Simulation summary

Cu2 Hf1 [P6/mmm] was studied in r2SCAN, where its near-Fermi-level density of states (DOS, window half-width ≈ 0.2 eV) equals 0.447 states/eV per atom and its average electron speed at the Fermi level equals 4.753 10⁵ m/s.